Task: estimate the DFT (r2SCAN) result for triclinic Ge₄RuP₄ (P1, triclinic) ((001) biaxial strain, ε = -1.5%) (remark: without LO-TO splitting).
Answer: highest zone-center phonon frequency 429 cm⁻¹

Q: What does MACE-MPA-0 (machine-learned potential) give for Ti6Rh2Mn3Co (I4mm)?
A: The bulk modulus is 174 GPa.

Q: What does DFT (r2SCAN) give for Na2CdCl4 (Cmmm) (on the lattice of Na2MgCl4)?
A: The lowest optical phonon at the zone centre (negative if imaginary) is 68.21 cm⁻¹, the mean electronic relative permittivity is 2.666 and the long-wavelength refractive index (mean over directions) is 1.633.

Q: What does DFT-PBEsol give for trigonal LiFeF₆ (P312, trigonal)?
A: The formation energy is -2.1 eV per atom.